## breaking of the Ge-Si bond in a cluster model of SiGe, GeH2(SiH3)-SiH3, on reaction with OH⁻ in the aqueous phase, without additional explicit water molecules, etchant 1 mol L⁻¹, direct path (no adduct)
DLPNO-CCSD(T)/CBS//B3LYP-D4 plus ωB97M-V/SMD solvation results
remark: this method missed its lab check; with so few waters the barrier may be far off; ωB97M-V's barriers for Ge and SiGe are far above those from measured etch rates
ΔG‡ at 25 °C (maximum rise in G from the reactants or any prior minimum): 83.4 kJ mol⁻¹
log10 of the per-bond transition state theory rate in s⁻¹ at 25 °C in 1 M etchant: -1.8

## aqueous reaction in which the ClO⁻ anion oxidizes the silicon–germanium bond of the SiGe model cluster SiH(OH)2-GeH3, stepwise oxidation mechanism, 3 additional explicit waters, etchant concentration 1 mol/L
LC-ωPBE-D3(BJ)/SMD//B3LYP-D4 results
remark: this method missed its lab check; only the oxidant's O transfer was searched, and its Cl transfer may be much faster; ωB97M-V's barriers for Ge and SiGe are far above those from measured etch rates
ΔG‡ at 25 °C (maximum rise in G from the reactants or any prior minimum): 55.4 kJ mol⁻¹
log10 of the per-bond transition state theory rate in s⁻¹ at 25 °C in 1 M etchant: 3.1